Simulation summary

orthorhombic Mg3YLa [Imma] / r²SCAN / ω_p 1.80 eV / root-mean-square Fermi velocity 2.22 ×10⁵ m/s / ρλ 37.9 ×10⁻¹⁶ Ω m² / ω_p,min 1.68 eV / largest intraband plasma frequency 1.88 eV / ρ_0λ along the best axis 35.9 ×10⁻¹⁶ Ω m²
hexagonal Al3NiCo2Zr3 [P-62m] / r²SCAN / ω_p 2.74 eV / root-mean-square Fermi velocity 3.01 ×10⁵ m/s / ρλ 21.0 ×10⁻¹⁶ Ω m² / ω_p,min 1.92 eV / largest intraband plasma frequency 3.89 eV / ρ_0λ along the best axis 11.2 ×10⁻¹⁶ Ω m²
tetragonal Be3Pd2Rh [P4/mmm] / r²SCAN / ω_p 5.99 eV / root-mean-square Fermi velocity 10.7 ×10⁵ m/s / ρλ 15.1 ×10⁻¹⁶ Ω m² / ω_p,min 5.82 eV / largest intraband plasma frequency 6.07 eV / ρ_0λ along the best axis 14.8 ×10⁻¹⁶ Ω m²
Ag2BiV3S6 [P-62m] / r²SCAN / ω_p 1.47 eV / root-mean-square Fermi velocity 1.91 ×10⁵ m/s / ρλ 48.3 ×10⁻¹⁶ Ω m² / ω_p,min 0.92 eV / largest intraband plasma frequency 1.67 eV / ρ_0λ along the best axis 38.8 ×10⁻¹⁶ Ω m²
orthorhombic Ru6TaY5 [Immm] / r²SCAN / ω_p 5.28 eV / root-mean-square Fermi velocity 6.35 ×10⁵ m/s / ρλ 11.7 ×10⁻¹⁶ Ω m² / ω_p,min 4.88 eV / largest intraband plasma frequency 5.81 eV / ρ_0λ along the best axis 9.82 ×10⁻¹⁶ Ω m²
monoclinic Au3SrBa7 [Cm] / r²SCAN+rVV10 / ω_p 1.92 eV / root-mean-square Fermi velocity 3.24 ×10⁵ m/s / ρλ 45.7 ×10⁻¹⁶ Ω m² / ω_p,min 1.82 eV / largest intraband plasma frequency 2.08 eV / ρ_0λ along the best axis 39.8 ×10⁻¹⁶ Ω m²
monoclinic ZnRu2La6 [C2/m] / r²SCAN / ω_p 2.87 eV / root-mean-square Fermi velocity 3.24 ×10⁵ m/s / ρλ 20.3 ×10⁻¹⁶ Ω m² / ω_p,min 2.70 eV / largest intraband plasma frequency 2.99 eV / ρ_0λ along the best axis 18.5 ×10⁻¹⁶ Ω m²
SrPt2Ge [Pnma] / r²SCAN / ω_p 3.57 eV / root-mean-square Fermi velocity 5.20 ×10⁵ m/s / ρλ 21.3 ×10⁻¹⁶ Ω m² / ω_p,min 2.89 eV / largest intraband plasma frequency 4.45 eV / ρ_0λ along the best axis 14.0 ×10⁻¹⁶ Ω m²
CuNi4S8 [F-43m] / r²SCAN / ω_p 2.46 eV / root-mean-square Fermi velocity 3.05 ×10⁵ m/s / ρλ 25.4 ×10⁻¹⁶ Ω m² / transport spin polarisation 47 %
orthorhombic SnIr6Sc5 [Immm] / r²SCAN / ω_p 3.29 eV / root-mean-square Fermi velocity 4.74 ×10⁵ m/s / ρλ 23.3 ×10⁻¹⁶ Ω m² / ω_p,min 1.40 eV / largest intraband plasma frequency 3.94 eV / ρ_0λ along the best axis 16.8 ×10⁻¹⁶ Ω m²
tetragonal Mg2ScSb [P4/mmm] / r²SCAN / ω_p 4.14 eV / root-mean-square Fermi velocity 5.27 ×10⁵ m/s / ρλ 16.5 ×10⁻¹⁶ Ω m² / ω_p,min 3.85 eV / largest intraband plasma frequency 4.28 eV / ρ_0λ along the best axis 15.7 ×10⁻¹⁶ Ω m²
tetragonal PtFe2Mn [I4/mmm] / r²SCAN / ω_p 4.40 eV / root-mean-square Fermi velocity 4.01 ×10⁵ m/s / ρλ 11.9 ×10⁻¹⁶ Ω m² / ω_p,min 4.04 eV / largest intraband plasma frequency 4.57 eV / ρ_0λ along the best axis 11.1 ×10⁻¹⁶ Ω m²
orthorhombic PtPd5La6 [Immm] / r²SCAN / ω_p 4.86 eV / root-mean-square Fermi velocity 5.41 ×10⁵ m/s / ρλ 11.9 ×10⁻¹⁶ Ω m² / ω_p,min 4.73 eV / largest intraband plasma frequency 4.97 eV / ρ_0λ along the best axis 11.3 ×10⁻¹⁶ Ω m²
tetragonal Sn4Pt3MgLa2 [P-4m2] / r²SCAN / ω_p 4.33 eV / root-mean-square Fermi velocity 6.76 ×10⁵ m/s / ρλ 18.5 ×10⁻¹⁶ Ω m² / ω_p,min 3.16 eV / largest intraband plasma frequency 4.81 eV / ρ_0λ along the best axis 15.3 ×10⁻¹⁶ Ω m²
tetragonal Bi2Pd2Ba [I4/mmm] / r²SCAN+rVV10 / ω_p 4.40 eV / root-mean-square Fermi velocity 7.18 ×10⁵ m/s / ρλ 18.4 ×10⁻¹⁶ Ω m² / ω_p,min 4.35 eV / largest intraband plasma frequency 4.51 eV / ρ_0λ along the best axis 18.0 ×10⁻¹⁶ Ω m²
Ba8Pt2AuIn [P2/m] / r²SCAN / ω_p 1.66 eV / root-mean-square Fermi velocity 2.51 ×10⁵ m/s / ρλ 49.4 ×10⁻¹⁶ Ω m² / ω_p,min 1.40 eV / largest intraband plasma frequency 1.84 eV / ρ_0λ along the best axis 41.9 ×10⁻¹⁶ Ω m²
tetragonal Pt4GeSi [P4/mmm] / r²SCAN / ω_p 7.12 eV / root-mean-square Fermi velocity 11.6 ×10⁵ m/s / ρλ 11.6 ×10⁻¹⁶ Ω m² / ω_p,min 5.86 eV / largest intraband plasma frequency 9.14 eV / ρ_0λ along the best axis 6.81 ×10⁻¹⁶ Ω m²
tetragonal AlNi6Ge [P4/mmm] / r²SCAN / ω_p 2.91 eV / root-mean-square Fermi velocity 2.22 ×10⁵ m/s / ρλ 15.4 ×10⁻¹⁶ Ω m² / ω_p,min 2.87 eV / largest intraband plasma frequency 2.93 eV / ρ_0λ along the best axis 15.3 ×10⁻¹⁶ Ω m²
tetragonal Zn5AgPd2Mg2 [P4/mbm] / r²SCAN / ω_p 5.71 eV / root-mean-square Fermi velocity 8.26 ×10⁵ m/s / ρλ 13.5 ×10⁻¹⁶ Ω m² / ω_p,min 5.45 eV / largest intraband plasma frequency 6.21 eV / ρ_0λ along the best axis 11.8 ×10⁻¹⁶ Ω m²
MnPdAuIn [F-43m] / r²SCAN / ω_p 7.35 eV / root-mean-square Fermi velocity 9.90 ×10⁵ m/s / ρλ 9.43 ×10⁻¹⁶ Ω m² / transport spin polarisation 30 %
monoclinic Sn4Y3Sr2 [P21/c] / r²SCAN / ω_p 0.83 eV / root-mean-square Fermi velocity 1.83 ×10⁵ m/s / ρλ 152 ×10⁻¹⁶ Ω m² / ω_p,min 0.59 eV / largest intraband plasma frequency 1.03 eV / ρ_0λ along the best axis 110 ×10⁻¹⁶ Ω m²
tetragonal Ga5RhLi [P4/mmm] / r²SCAN / ω_p 5.66 eV / root-mean-square Fermi velocity 7.55 ×10⁵ m/s / ρλ 12.6 ×10⁻¹⁶ Ω m² / ω_p,min 5.49 eV / largest intraband plasma frequency 5.99 eV / ρ_0λ along the best axis 11.1 ×10⁻¹⁶ Ω m²
tetragonal Al2Cu2PtPdTi2 [P-4m2] / r²SCAN / ω_p 2.67 eV / root-mean-square Fermi velocity 2.94 ×10⁵ m/s / ρλ 22.1 ×10⁻¹⁶ Ω m² / ω_p,min 2.60 eV / largest intraband plasma frequency 2.70 eV / ρ_0λ along the best axis 21.1 ×10⁻¹⁶ Ω m²
monoclinic Sr6As2NS [P21/c] / r²SCAN+rVV10 / ω_p 0.81 eV / root-mean-square Fermi velocity 1.66 ×10⁵ m/s / ρλ 148 ×10⁻¹⁶ Ω m² / ω_p,min 0.74 eV / largest intraband plasma frequency 0.85 eV / ρ_0λ along the best axis 116 ×10⁻¹⁶ Ω m²
rhombohedral Ca2SrN [R-3m] / r²SCAN+rVV10 / ω_p 2.74 eV / root-mean-square Fermi velocity 3.95 ×10⁵ m/s / ρλ 27.7 ×10⁻¹⁶ Ω m² / ω_p,min 1.25 eV / largest intraband plasma frequency 3.24 eV / ρ_0λ along the best axis 20.1 ×10⁻¹⁶ Ω m²
orthorhombic AlAuY [Pnma] / r²SCAN / ω_p 3.58 eV / root-mean-square Fermi velocity 4.42 ×10⁵ m/s / ρλ 18.4 ×10⁻¹⁶ Ω m² / ω_p,min 2.80 eV / largest intraband plasma frequency 4.52 eV / ρ_0λ along the best axis 11.3 ×10⁻¹⁶ Ω m²
rhombohedral Ir3MgB [R-3m] / r²SCAN / ω_p 3.80 eV / root-mean-square Fermi velocity 3.61 ×10⁵ m/s / ρλ 13.5 ×10⁻¹⁶ Ω m² / ω_p,min 3.51 eV / largest intraband plasma frequency 3.94 eV / ρ_0λ along the best axis 13.2 ×10⁻¹⁶ Ω m²
CaAlGe [P-6m2] / r²SCAN / ω_p 2.44 eV / root-mean-square Fermi velocity 4.74 ×10⁵ m/s / ρλ 40.8 ×10⁻¹⁶ Ω m² / ω_p,min 1.66 eV / largest intraband plasma frequency 2.75 eV / ρ_0λ along the best axis 32.4 ×10⁻¹⁶ Ω m²
cubic Pd4Ca3Si4 [I-43m] / r²SCAN / ω_p 3.80 eV / root-mean-square Fermi velocity 5.04 ×10⁵ m/s / ρλ 18.0 ×10⁻¹⁶ Ω m²
orthorhombic NiNbTi [Fmmm] / r²SCAN / ω_p 2.99 eV / root-mean-square Fermi velocity 2.45 ×10⁵ m/s / ρλ 14.6 ×10⁻¹⁶ Ω m² / ω_p,min 2.65 eV / largest intraband plasma frequency 3.28 eV / ρ_0λ along the best axis 12.4 ×10⁻¹⁶ Ω m²
monoclinic Pt6Pd3Ti [P21/m] / r²SCAN / ω_p 3.22 eV / root-mean-square Fermi velocity 2.37 ×10⁵ m/s / ρλ 13.1 ×10⁻¹⁶ Ω m² / ω_p,min 2.75 eV / largest intraband plasma frequency 3.59 eV / ρ_0λ along the best axis 10.4 ×10⁻¹⁶ Ω m²
monoclinic AlInZn [Pm] / r²SCAN / ω_p 6.89 eV / root-mean-square Fermi velocity 10.9 ×10⁵ m/s / ρλ 12.1 ×10⁻¹⁶ Ω m² / ω_p,min 5.83 eV / largest intraband plasma frequency 7.62 eV / ρ_0λ along the best axis 10.1 ×10⁻¹⁶ Ω m²